When the point defect $\mathrm{B_{O}}$ in periclase (magnesia) is calculated with G0W0 from r2SCAN + r2SCAN relaxation energies (remark: an unsure finite-size correction; the host's gap may be too narrow; not converged with the cell's size; not checked against measurements), the transition level above valence band (+4/+3) is 2.47 eV.
We ran G0W0 from r2SCAN + r2SCAN+rVV10 relaxation energies on the point defect $\mathrm{Pt_{i}}$ in 1T-hafnium disulphide (remark: a lower state may be missing; not converged with the cell's size; spin-orbit coupling matters here, and is left out; less sure for a partly filled d or f shell; a charge may not be stable; not checked against measurements) and found that its transition level above valence band (+4/+3) is 0.28 eV.
When Ta on Cd's site in Mg3CdTe4 (P-43m) (an ordered alloy) is calculated with G0W0 from r2SCAN + r2SCAN+rVV10 relaxation energies (remark: spin-orbit coupling matters here, and is left out; less sure for a partly filled d or f shell; a charge may not be stable; an unsure finite-size correction; the host's gap may be too narrow; not converged with the cell's size; not checked against measurements), the transition level above valence band (+3/+2) is 0.56 eV.
We ran r2SCAN meta-GGA on the point defect $\mathrm{N_{O}}$ in sinoite (disilicon dinitride oxide) (net spin 1 μB at charge 0 and 0 μB at charge -1) (remark: this method missed its lab check) and found that its transition level above valence band (0/-1) is 1.49 eV and its transition level below conduction band (0/-1) is 4.14 eV.
When N on O's site next to interstitial H in HfSiO4 (I41/amd) (in its lowest form at each charge) is calculated with DD-r2SCAN (remark: not checked against measurements), the transition level above valence band (+2/0) is 1.79 eV, the pressure coefficient of the transition level's height above the valence band (+2/0) is -4 meV/GPa and the pressure coefficient of the transition level's depth below the conduction band (+2/0) is 28 meV/GPa.
We ran rev-vdW-DF2 on paired Hf_Mo and O_S substitutionals at adjacent sites in free-standing monolayer 2H-MoS$_{2}$ (remark: such values missed their lab check) and found that its transition level above valence band (0/-1) is 0.77 eV, its transition level below conduction band (0/-1) is 0.96 eV, its transition level relative to the vacuum level (0/-1) is -5.39 eV, its transition level above valence band (-1/-2) is 1.74 eV, its transition level below conduction band (-1/-2) is -0.01 eV and its transition level relative to the vacuum level (-1/-2) is -4.42 eV.
We ran dielectric-dependent range-separated hybrid r2SCAN on free-standing 2H-MoTe$_{2}$ ML with Hf at one Mo site and an H atom adsorbed beside it (remark: the same atoms are lower as another defect; a charge is only barely stable; such values missed their lab check) and found that its transition level above valence band (+1/0) is 0.13 eV, its transition level below conduction band (+1/0) is 1.77 eV and its transition level relative to the vacuum level (+1/0) is -5.26 eV.
When Cu on Ce's site in ceria (CeO2) (Fm-3m) is calculated with HSE06 hybrid DFT (remark: less sure for a partly filled d or f shell; r2SCAN misplaces the host's 4f levels; a lower state may be missing; the host's gap may be too narrow; this method missed its lab check), the transition level above valence band (-1/-2) is 1.77 eV and the transition level below conduction band (-1/-2) is 1.86 eV.
We ran DD-r2SCAN on the $\mathrm{Sn_{Hf}}$–$\mathrm{W_{Hf}}$ pair in m-hafnium dioxide (in its lowest form at each charge) (remark: its two charges lie on unlike sites or axes; not checked against measurements) and found that its transition level above valence band (+1/0) is 3.86 eV, its pressure coefficient of the transition level's height above the valence band (+1/0) is 12 meV/GPa and its pressure coefficient of the transition level's depth below the conduction band (+1/0) is -4 meV/GPa.
We ran r2SCAN with HSE06 band edges on the point defect $\mathrm{Pt_{B}}$ in Al$_{7}$BN$_{8}$ (Cm) (an ordered alloy) (remark: spin-orbit coupling matters here, and is left out; less sure for a partly filled d or f shell; the host's gap may be too narrow) and found that its transition level above valence band (-1/-2) is 3.21 eV, its transition level below conduction band (-1/-2) is 1.87 eV, its transition level above valence band (-2/-3) is 4.00 eV and its transition level below conduction band (-2/-3) is 1.09 eV.
We ran HSE06 hybrid DFT on the point defect $\mathrm{Ru_{i}}$ in rhombohedral lanthanum aluminum oxide (remark: a lower state may be missing; less sure for a partly filled d or f shell; r2SCAN misplaces the host's 4f levels; the host's gap may be too narrow; this method missed its lab check) and found that its transition level above valence band (+1/0) is 2.95 eV and its transition level below conduction band (+1/0) is 2.52 eV.
When the point defect $\mathrm{W_{i}}$ in stibnite (antimony(III) sulfide) is calculated with HSE06 hybrid DFT (remark: a lower state may be missing; spin-orbit coupling matters here, and is left out; less sure for a partly filled d or f shell; a charge may not be stable; this method missed its lab check), the transition level above valence band (-2/-4) is 1.56 eV and the transition level below conduction band (-2/-4) is 0.28 eV.
When the $\mathrm{Ga_{Al}}$–$\mathrm{S_{N}}$ pair in 2H-aluminium nitride (in its lowest form at each charge) is calculated with HSE06 hybrid DFT (remark: not checked against measurements), the transition level above valence band (0/-1) is 5.27 eV, the pressure coefficient of the transition level's height above the valence band (0/-1) is 22 meV/GPa and the pressure coefficient of the transition level's depth below the conduction band (0/-1) is 22 meV/GPa.
We ran r2SCAN meta-GGA on Be on C's site next to Sn on C's site in C (Fd-3m) (in its lowest form at each charge) and found that its transition level above valence band (+1/0) is 0.15 eV, its pressure coefficient of the transition level's height above the valence band (+1/0) is 2 meV/GPa and its pressure coefficient of the transition level's depth below the conduction band (+1/0) is 3 meV/GPa.
We ran r2SCAN+rVV10 with HSE06 band edges on the point defect $\mathrm{Mo_{Al}}$ in Al$_{2}$SbAs (P$\bar{4}$m2) (an ordered alloy) (remark: spin-orbit coupling matters here, and is left out; less sure for a partly filled d or f shell) and found that its transition level above valence band (+1/0) is 0.70 eV and its transition level below conduction band (+1/0) is 0.64 eV.
When C on In's site in InAlP2 (P-4m2) is calculated with G0W0 from r2SCAN + r2SCAN relaxation energies (remark: not converged with the cell's size; not checked against measurements), the transition level above valence band (+1/0) is 1.43 eV and the transition level above valence band (0/-1) is 1.65 eV.
When the point defect $\mathrm{K_{In}}$ in InAl$_{3}$As$_{4}$ (P$\bar{4}$3m) (an ordered alloy) is calculated with DD-RSH-CAM, the transition level above valence band (+1/0) is 0.51 eV, the transition level below conduction band (+1/0) is 1.74 eV, the transition level above valence band (0/-1) is 0.90 eV, the transition level below conduction band (0/-1) is 1.36 eV, the transition level above valence band (-1/-2) is 1.24 eV and the transition level below conduction band (-1/-2) is 1.01 eV.
We ran r2SCAN with HSE06 band edges on the point defect $\mathrm{Si_{i}}$ in ScAl$_{7}$N$_{8}$ (Cm) (an ordered alloy) (remark: a lower state may be missing; an unsure finite-size correction; the host's gap may be too narrow) and found that its transition level above valence band (+2/0) is 3.67 eV and its transition level below conduction band (+2/0) is 1.68 eV.
When the point defect $\mathrm{P_{i}}$ in orthorhombic yttrium trifluoride (Pnma) is calculated with DD-RSH-CAM (remark: a lower state may be missing; the host's gap may be too wide; this method missed its lab check), the transition level above valence band (-1/-3) is 9.85 eV and the transition level below conduction band (-1/-3) is 3.66 eV.
We ran DD-r2SCAN on the $\mathrm{B_{Ga}}$–$\mathrm{In_{Ga}}$ pair in wurtzite gallium(III) nitride (P6$_{3}$mc) (in its lowest form at each charge) (remark: not checked against measurements) and found that its transition level above valence band (+1/0) is 0.40 eV, its pressure coefficient of the transition level's height above the valence band (+1/0) is -43 meV/GPa and its pressure coefficient of the transition level's depth below the conduction band (+1/0) is 81 meV/GPa.
When the point defect $\mathrm{Ir_{Ge}}$ in germanium-I (in its lowest form at each charge) is calculated with HSE06 hybrid DFT, the transition level above valence band (+1/0) is 0.35 eV, the pressure coefficient of the transition level's height above the valence band (+1/0) is -1 meV/GPa and the pressure coefficient of the transition level's depth below the conduction band (+1/0) is 51 meV/GPa.
When a vanadium-for-Cd substitution in zinc-blende cadmium(II) sulfide is calculated with DD-RSH-CAM (remark: less sure for a partly filled d or f shell; this method missed its lab check), the transition level above valence band (+1/0) is 1.91 eV and the transition level below conduction band (+1/0) is 0.77 eV.
When the Fe interstitial embedded within the layer of free-standing monolayer InSe is calculated with r2SCAN+rVV10+SOC (remark: its charges may be different centres; such values missed their lab check), the transition level above valence band (+2/+1) is -0.36 eV, the transition level below conduction band (+2/+1) is 2.41 eV and the transition level relative to the vacuum level (+2/+1) is -6.60 eV.
We ran HSE06 hybrid DFT on the point defect $\mathrm{Cu_{La}}$ in hexagonal lanthanum(III) oxide (remark: less sure for a partly filled d or f shell; r2SCAN misplaces the host's 4f levels; the host's gap may be too narrow; this method missed its lab check) and found that its transition level above valence band (+3/+2) is 0.85 eV, its transition level below conduction band (+3/+2) is 4.38 eV, its transition level above valence band (-1/-2) is 2.48 eV and its transition level below conduction band (-1/-2) is 2.76 eV.
We ran DD-RSH-CAM on Au on As's site in monoclinic As2Se3 (P21/c) (on the 4e site with 3 Se neighbours at a mean 2.43 Å) (remark: spin-orbit coupling matters here, and is left out; less sure for a partly filled d or f shell) and found that its transition level above valence band (-1/-2) is 1.52 eV and its transition level below conduction band (-1/-2) is 0.63 eV.
We ran PBEsol on r2SCAN geometries on rhodium interstitial in amorphous La$_{2}$O$_{3}$ (mean over cells' lowest sites) (remark: not checked against measurements; a learned potential made the glass) and found that its transition level above valence band (+3/+2) is 0.65 eV, its transition level above valence band (+2/+1) is 0.95 eV and its transition level above valence band (+1/-1) is 2.02 eV.
When an interstitial Mn solute atom in hydrogenated amorphous silicon carbonitride SiCN:H (39% H) (mean over cells' lowest sites) is calculated with r2SCAN+rVV10 on r2SCAN geometries (remark: not checked against measurements; the glass is a bond-switching model; charge or spin leaves the guest in some cells; inside a band), the transition level above valence band (+3/+2) is -1.09 eV.
We ran G0W0 from r2SCAN + r2SCAN relaxation energies on the point defect $\mathrm{Pd_{i}}$ in zinc-blende ZnS (F$\bar{4}$3m) (remark: a lower state may be missing; less sure for a partly filled d or f shell; the host's gap may be too narrow; not converged with the cell's size; not checked against measurements) and found that its transition level above valence band (+1/0) is 1.09 eV.
When the $\mathrm{Ga_{In}}$–$\mathrm{Vac_{In}}$ pair in c-indium sesquioxide (on the In site with 6 O neighbours at a mean 2.19 Å and the In site with 6 O neighbours at a mean 2.19 Å, net spin 3 μB at charge +2 and 2 μB at charge +1) is calculated with r2SCAN meta-GGA (remark: the same atoms are lower as another defect; this method missed its lab check), the transition level above valence band (+2/+1) is 0.18 eV and the transition level below conduction band (+2/+1) is 1.49 eV.
We ran r2SCAN+rVV10 with HSE06 band edges + a hydrogenic model with r2SCAN's band mass on the point defect $\mathrm{La_{Cd}}$ in zinc-blende cadmium(II) telluride (F$\bar{4}$3m) (remark: spin-orbit coupling matters here, and is left out; less sure for a partly filled d or f shell; this method missed its lab check) and found that its transition level above valence band (+1/0) is 1.56 eV and its transition level below conduction band (+1/0) is 0.01 eV.
When gold interstitial in amorphous Si$_{2}$N$_{2}$O (mean over cells' lowest sites) is calculated with r2SCAN meta-GGA (remark: not checked against measurements; a learned potential made the glass), the transition level above valence band (+1/-1) is 1.33 eV.
When free-standing 2H-WS$_{2}$ ML with Ni at one W site and an H atom adsorbed beside it is calculated with dielectric-dependent range-separated hybrid r2SCAN (remark: such values missed their lab check), the transition level above valence band (+1/0) is 0.92 eV, the transition level below conduction band (+1/0) is 2.01 eV, the transition level relative to the vacuum level (+1/0) is -5.51 eV, the transition level above valence band (0/-1) is 1.70 eV, the transition level below conduction band (0/-1) is 1.23 eV and the transition level relative to the vacuum level (0/-1) is -4.73 eV.